Calculated properties

Crystal, Space group, Method, Remark, B/G, Longitudinal speed of sound [km/s], S-wave velocity VS [km/s], Debye sound velocity vD [km/s], Debye temperature [K], Minimum lattice contribution to the thermal conductivity [W m⁻¹ K⁻¹]
monoclinic intermetallic La2IrSn3, Cm, r²SCAN, "metallic, and in good metals electrons carry most of the heat", 2.61, 3.52, 1.77, 1.99, 199, 0.44
rhombohedral barium aluminum phosphide (Ba3Al3P5), R-3c, r2SCAN+rVV10, -, 1.91, 4.60, 2.55, 2.84, 282, 0.60
hexagonal intermetallic CaCu3Ga2, P6/mmm, r²SCAN, "metallic, and in good metals electrons carry most of the heat", 2.06, 4.88, 2.65, 2.96, 350, 0.90
hexagonal lanthanum nickel palladium germanide (La2NiPdGe2), P-6m2, r²SCAN, "metallic, and in good metals electrons carry most of the heat", 3.18, 4.21, 1.98, 2.23, 236, 0.57
monoclinic intermetallic Mg5Ga5Al2, C2/m, r²SCAN, "metallic, and in good metals electrons carry most of the heat", 2.79, 4.65, 2.29, 2.57, 287, 0.72
monoclinic intermetallic Fe5Co, C2/m, r²SCAN, "metallic, and in good metals electrons carry most of the heat", 2.10, 6.11, 3.30, 3.68, 485, 1.4
rhombohedral scandium titanium vanadium oxide (Sc2TiVO6), R3, r2SCAN+U, -, 2.17, 8.42, 4.50, 5.02, 671, 2.0
monoclinic C15H12BrNO, P21, r2SCAN+rVV10, -, 2.50, 3.37, 1.72, 1.93, 266, 0.82
tetragonal intermetallic La2Zn3Al5, P-4m2, r²SCAN, "metallic, and in good metals electrons carry most of the heat", 1.54, 5.35, 3.15, 3.49, 382, 0.87
monoclinic Mn2O13P4, P21/c, r2SCAN+U, -, 1.25, 5.86, 3.64, 4.01, 517, 1.4
orthorhombic AgPSe, Pnma, r²SCAN, -, 3.98, 3.66, 1.59, 1.80, 188, 0.47
tetragonal ordered Hf0.5Ti0.5Zn, P4/mmm, r²SCAN, "metallic, and in good metals electrons carry most of the heat", 2.16, 4.73, 2.53, 2.83, 331, 0.84
orthorhombic Bi2CaO9Ta2, -, r²SCAN, -, 1.23, 4.49, 2.80, 3.09, 388, 1.0
orthorhombic intermetallic Y4ZnGa3, Imm2, r²SCAN, "metallic, and in good metals electrons carry most of the heat", 1.62, 4.81, 2.80, 3.11, 321, 0.70
orthorhombic intermetallic CaMgCu, Cmcm, r²SCAN, "metallic, and in good metals electrons carry most of the heat", 1.98, 4.80, 2.63, 2.94, 308, 0.70
Y5Ga2, C2/c, r²SCAN, "metallic, and in good metals electrons carry most of the heat", 1.78, 4.39, 2.49, 2.77, 270, 0.56
tetragonal BGeRh3, P4/mbm, r²SCAN, "metallic, and in good metals electrons carry most of the heat", 2.94, 5.74, 2.78, 3.12, 395, 1.1
cubic intermetallic MnRh2Zn, Fm-3m, r²SCAN, "metallic, and in good metals electrons carry most of the heat", 2.24, 5.46, 2.89, 3.23, 403, 1.1
MnNiSi2, P21, r²SCAN, "metallic, and in good metals electrons carry most of the heat", 1.68, 7.29, 4.20, 4.66, 619, 1.7
monoclinic O6Pb2SbTm, C2/m, r²SCAN, -, 2.64, 4.90, 2.46, 2.76, 340, 0.94
Sc6MoAs2, P-62m, r²SCAN, "metallic, and in good metals electrons carry most of the heat", 1.79, 5.67, 3.21, 3.57, 387, 0.89
monoclinic cobalt rhodium telluride (Co3RhTe8), C2/m, r2SCAN+rVV10, "metallic, and in good metals electrons carry most of the heat", 2.21, 3.34, 1.78, 1.98, 208, 0.48
orthorhombic O4PbSiSr, P212121, r²SCAN, -, 1.62, 4.58, 2.67, 2.96, 360, 0.92
tetragonal magnesium indium tin arsenide (MgIn2SnAs4), I-42m, r2SCAN+rVV10, -, 2.18, 4.29, 2.29, 2.56, 252, 0.54
Pt6InGe, P4/mmm, r²SCAN, "metallic, and in good metals electrons carry most of the heat", 3.57, 4.15, 1.87, 2.11, 251, 0.70
rhombohedral intermetallic Nb2Fe3Ni, R-3m, r²SCAN, "metallic, and in good metals electrons carry most of the heat", 2.25, 5.78, 3.05, 3.41, 429, 1.2
cubic intermetallic YNbRu2, Fm-3m, r²SCAN, "metallic, and in good metals electrons carry most of the heat", 2.67, 5.43, 2.71, 3.04, 350, 0.90
tetragonal intermetallic FeRh3, I4/mmm, r²SCAN, "metallic, and in good metals electrons carry most of the heat", 2.03, 5.98, 3.26, 3.63, 454, 1.2
tetragonal intermetallic ZrPdPt2, P4/mmm, r²SCAN, "metallic, and in good metals electrons carry most of the heat", 2.15, 4.89, 2.62, 2.93, 345, 0.88
rhombohedral intermetallic RuRh2IrGa4, R-3m, r²SCAN, "metallic, and in good metals electrons carry most of the heat", 2.31, 5.46, 2.86, 3.20, 400, 1.1
LaAuO3, Pbcm, r²SCAN, -, 2.28, 4.67, 2.46, 2.75, 331, 0.87
hexagonal lanthanum cobalt gallium sulfide (La3CoGaS7), P63, r²SCAN, -, 2.14, 4.49, 2.41, 2.69, 282, 0.64